According to r2SCAN+rVV10, Bi1 Cs1 Pb1 S3 [P3m1, #156] has a net spin moment of 0.00 μ_B/atom. According to r2SCAN meta-GGA, CaPdSn [F-43m] has a net spin moment of 0.00 μ_B/atom. According to r2SCAN meta-GGA, rhodium dihydride (RhH2) [R-3m, #166] has a net spin moment of 0.00 μ_B/atom. According to DFT (PBEsol), KHCO3 [P1] has a net spin moment of 0.00 μ_B/atom.